First-principles data

Task: estimate the MACE-MPA-0 (machine-learned potential) result for CeNi5 in No. 191 (Imm2 input geometry, external pressure 12 GPa).
Answer: enthalpy relative to the P6/mmm phase 0.000 meV atom⁻¹